formula & space group & system & theory & remark & isotropic ²⁷Al hyperfine coupling a [MHz] & axial ²⁷Al hyperfine coupling b (A∥ = a + 2b) [MHz] \\
\hline
w-aluminium nitride & - & B on the Al site next to Li on the Al site, charge -1, spin 1/2, about C1 symmetry, nucleus: Al with 4 N at 1.86 to 1.96 Å, 1.96 Å from the atom with the most spin & r2SCAN on HSE06 geometries & the isotropic part lacks core polarization & -24.2 & 0.84 \\
alpha-aluminium oxide & R$\bar{3}$c & F on the O site next to Y on the Al site, charge 0, spin 1/2, about C1 symmetry, nucleus: Al with 6 O at 1.77 to 2.00 Å, 3.6 Å from the atom with the most spin & DD-PBE0 on HSE06 geometries & this charge is never the stable one; the isotropic part lacks core polarization & 28.6 & 1.42 \\